We ran r2SCAN on Mo₂ScBi₃O₁₂ (No. 15) and found that its per-atom electron population of the occupied Mo(4d) states is 3.4, its normalized first moment of the occupied Mo 4d projected density of states about the VBM is -4.36 eV, its per-atom electron population of the occupied O(2p) states is 4.9 and its normalized first moment of the occupied O 2p projected density of states about the VBM is -2.57 eV.
We ran r²SCAN+rVV10 on C₂₂H₃₆N₂O₈S₂ (No. 2) and found that its magnitude of the S quadrupole coupling constant is 2.10 MHz and its highest S NQR frequency is 1.06 MHz.
We ran r2SCAN on AuAgZr₄N₂ (No. 38) and found that its unscreened Drude plasma frequency ħω_p is 3.10 eV, its smallest eigenvalue of the unscreened plasma frequency tensor is 2.56 eV, its lowest bulk plasmon energy is 14.63 eV, its localized surface plasmon resonance quality factor −ε1/ε2 at 633 nm is 0.14, its solar-weighted absorptance of an optically thick sample is 44 % and its visible light transmission (VLT) through a 10 nm film is 26 %.
We ran r2SCAN on Fe₄V₃Ti (No. 123) and found that its avg. Im ε_inter for λ from 800 to 2500 nm is 30.
When NiMgP₂O₇ (No. 5) is calculated with r²SCAN+U, the energy offset ΔE to the next same-spin valence band is 0.00 eV.
When PdMgGd (No. 189) is calculated with r2SCAN, the unscreened Drude plasma frequency ħω_p is 3.34 eV, the smallest eigenvalue of the unscreened plasma frequency tensor is 2.84 eV, the lowest bulk plasmon energy is 11.42 eV, the localized surface plasmon resonance quality factor −ε1/ε2 at 633 nm is 0.61, the solar-weighted absorptance of an optically thick sample is 37 % and the visible light transmission (VLT) through a 10 nm film is 35 %.
We ran r²SCAN+rVV10 on C₁₇H₉F₄N (No. 2) and found that its average C Bader charge is 0.21 e, its average H Bader charge is 0.06 e, its average N Bader charge is -1.32 e and its average F Bader charge is -0.68 e.
When Au₂Rh₃Ca₈ (No. 65) is calculated with r2SCAN, the elastic stiffness constant C44 is 12.2 GPa, the elastic stiffness constant C55 is 29.0 GPa and the elastic stiffness constant C66 is 12.0 GPa.
When Li2CeHgSe4 (P2/m) is calculated with r2SCAN, the formation energy from the elements is -1.24 eV atom⁻¹.
When Ga₆Rh₅Fe (No. 71) is calculated with r2SCAN, the electric field gradient Vzz at Fe is -1.46 ×10²¹ V/m² and the electric field gradient asymmetry η at the iron nucleus is 0.29.
We ran r2SCAN on MnNi14Sb (P4/mmm) and found that its V/N is 11.2 Å³ per atom.
We ran r2SCAN on Pd13Ga5 (C2/m) and found that its elastic stiffness constant C46 is 4.4 GPa.
We ran r2SCAN on BeZnSe₂ (No. 160) and found that its avg. Bader vol. (Zn) is 13.9 Å^3, its avg. Bader vol. (Be) is 2.6 Å^3 and its avg. Bader vol. (Se) is 31.7 Å^3.
When calcium pyroniobate (Ca₂Nb₂O₇) (No. 12) is calculated with r²SCAN shifted to the HSE06 gap, the direct-transition absorption onset at α = 1 × 10⁴ cm⁻¹ is 5.83 eV, the theoretical optical absorption onset relative to Eg is 0.12 eV, the direct-transition absorption onset at α = 10 × 10⁴ cm⁻¹ is 5.89 eV, the direct absorption coefficient at 589 nm is 0.00 per μm and the ideal solar conversion efficiency of a 0.5 micron thick PV cell without phonon-assisted absorption is 0.0 %.
When PtRb₄O₂ (No. 166) is calculated with r²SCAN+rVV10, the ΔE_hull is 47 meV per atom, the cohesive energy (E_coh) is 3.10 eV atom⁻¹, the mass per unit volume is 5.64 g/cm^3 and the formation energy E_f calculated with spin–orbit coupling (SOC) is -0.916 eV atom⁻¹.
When Zr₂TeSe₂ (No. 71) is calculated with r²SCAN+rVV10, the unscreened Drude plasma frequency ħω_p is 4.23 eV, the smallest eigenvalue of the unscreened plasma frequency tensor is 2.15 eV, the lowest bulk plasmon energy is 1.61 eV, the transparency bandwidth above the plasmon resonance is 0.00 eV, the solar-weighted absorptance of an optically thick sample is 54 % and the visible light transmission (VLT) through a 10 nm film is 35 %.
When KH₃F₄ (No. 167) is calculated with r2SCAN, the theoretical smallest valence-to-conduction band separation at the same k-point is 8.53 eV.
When Mo₃W₄Nb₂ (No. 164) is calculated with r2SCAN, the nearest-neighbour spacing d(W–W) is 2.72 Å, the dNN(W–Mo) is 2.74 Å and the dNN(Nb–W) is 2.76 Å.
We ran r²SCAN+rVV10 on Ag3HfS4 (P-43m) and found that its electric field gradient Vzz at Ag is -3.61 ×10²¹ V/m², its electric field gradient asymmetry η at the silver nucleus is 0.00, its electric field gradient Vzz at Hf is 0.00 ×10²¹ V/m², its electric field gradient Vzz at S is -9.05 ×10²¹ V/m², its electric field gradient asymmetry η at the sulfur nucleus is 0.00 and its magnitude of the S quadrupole coupling constant is 15.2 MHz.
We ran r²SCAN with spin–orbit coupling on forsterite (magnesium orthosilicate) and found that its valence-band spin splitting is 0.00 meV, its valence-band spin-splitting coefficient α is 0.00 eV Å, its conduction band spin-splitting energy is 0.00 meV and its spin-splitting coefficient α for conduction electrons is 0.00 eV Å.
When Ti2Ni2Sn (P42/mnm) is calculated with r2SCAN, the elastic stiffness constant C11 is 266 GPa, the elastic stiffness constant C12 is 114 GPa, the elastic stiffness constant C13 is 100 GPa, the elastic stiffness constant C33 is 260 GPa, the elastic stiffness constant C44 is 80.0 GPa and the elastic stiffness constant C66 is 78.6 GPa.
When ZnSr₂P₂ (No. 72) is calculated with r²SCAN+rVV10, the V/N is 24.8 Å³ per atom.
We ran r²SCAN+rVV10 on RhSrBaP (No. 38) and found that its magnitude of the Sr quadrupole coupling constant is 37.7 MHz, its highest Sr NQR frequency is 6.11 MHz, its electric field gradient Vzz at Rh is -22.5 ×10²¹ V/m², its electric field gradient asymmetry η at the rhodium nucleus is 0.09, its electric field gradient Vzz at P is -1.99 ×10²¹ V/m² and its electric field gradient asymmetry η at the phosphorus nucleus is 0.06.
We ran r2SCAN on Ru₂CaSi₂ (No. 139) and found that its volume-normalized absorption cross section of a small nanosphere in water (400–700 nm) is 19 μm²/μm³ and its volume-normalized absorption cross section of a small nanosphere in water (700–1350 nm) is 5.8 μm²/μm³.